Calculated properties

Task: estimate the r2SCAN+rVV10 result for the etch step *IrF3 + *F → IrF4(g) (the Ir is an adatom, and takes F from the terrace) on Ir(111) with 3.9×10¹⁴ F/cm² on its terrace (A = 1.02 nm² per surface cell) (remark: a structure isn't fully relaxed).
Answer: qTS(Ir) of the reacting atom (Bader) 1.36 e and qTS(F) of the reacting atom (Bader) -0.58 e